Calculated properties

Formula & Space group & System & Theory & Remark & Result \\
\hline
In2MoO8Se & Cmmm & - & HSE06 & - & enthalpy of formation -1.29 eV atom⁻¹ \\
As2BaO11V2 & R-3m & in the unit cell of BaTa2As2O11 & HSE06 & without LO-TO splitting & highest Γ-point phonon frequency 926 cm-1 \\
NbTe8VW2 & Imm2 & - & r²SCAN+rVV10 & - & DOS near E_F (about ±0.4 eV) 0.233 states/eV per atom; spin polarization near the Fermi level -16.38 %; maximum atom-resolved spin moment 1.571 Bohr magnetons; ΔE_mix vs. P-6m2 WVTe4 and P-6m2 WNbTe4 -3.855 meV/atom \\
SSeSr & Cmcm & - & vdW-DF3-opt1 & - & atomic volume 26.2 Å3/atom \\